GGA-PBEsol gives Ag_{Zn} in HgZnSe2 [I-42d] (1 out of 8) an energy of substitution of 1.70 eV.
SG4 predicts that LaCuGa3 [Fmm2] has an electronic DOS in a window of about ±0.4 eV centered on the Fermi energy of 0.319 states/eV per atom.